DFT results

According to HSE06, tin on the arsenic site in zinc-blende gallium arsenide in #216 (charge 0, spin 1/2, about C1 symmetry, nucleus: As with 4 Ga at 2.44 to 2.46 Å, 4.06 Å from the atom with the most spin) (remark: probably depends on the cell's size; sensitive to the k-mesh; the isotropic part lacks core polarization; in a test radical the isotropic part was over 25% off the all-electron value) has an isotropic hyperfine coupling to arsenic-75 of 10.7 MHz and a b(⁷⁵As) (anisotropic hf term, A∥ = a + 2b) of 19.1 MHz.